Simulation summary

| crystal | method | remark | energy difference ΔE relative to the bulk P63mc wurtzite polymorph [meV per cation] |
|---|---|---|---|
| bulk zinc blende (F-43m) AlN | LDA on r2SCAN+rVV10 geometries | not checked against measurements | 45.3 |